Computed values

Crystal, System, Method, Remark, log10(k_∞/cm³ molecule⁻¹ s⁻¹) at 100 °C, log10(k_∞/cm³ molecule⁻¹ s⁻¹) at 200 °C, log10(k_∞/cm³ molecule⁻¹ s⁻¹) at 300 °C, log10(k_∞/cm³ molecule⁻¹ s⁻¹) at 400 °C
protonolysis reaction WCl5(g) + CH3OH(g) → W(CH3O)Cl4(g) + HCl(g), -, transition-state theory with Eckart tunneling on CCSD(T)//ωB97X-D3(BJ), "the same calculation in ωB97M-V missed its lab check on rates; overstated, as the saddle lies below the reactants; strong spin-orbit coupling is left out; its basis overbinds saddles with such heavy atoms, so the barrier is probably too low", -12.6, -12.9, -13.0, -13.1
vapor-phase ligand metathesis of ZrF4 with SiH2Cl2 giving ZrClF3 and SiH2ClF, -, transition-state theory with Eckart tunneling on PW6B95-D3(BJ)//ωB97X-D3(BJ), not checked against measurements, -18.6, -17.7, -17.1, -16.6
gas-phase reaction HfCl4 + cyclo[CH2SiH2CH2SiH2] → Hf(CH2SiH2CH2SiH2Cl)Cl3, second reactant: a molecular model of a carbosilane ring of two Si; surface modeled: a low-k organosilicate, transition-state theory with Eckart tunneling on PBE0-D3(BJ)//ωB97X-D3(BJ), "not checked against measurements; another of the model's groups binds in the highest saddle, which may lie too low", -27.7, -25.0, -23.2, -21.9
vapor-phase ligand metathesis of AlCl3 with SiH2I2 giving AlCl2I and SiH2ClI, -, transition-state theory with Eckart tunneling on ωB97M-V//ωB97X-D3(BJ), not checked against measurements, -20.5, -19.3, -18.5, -17.9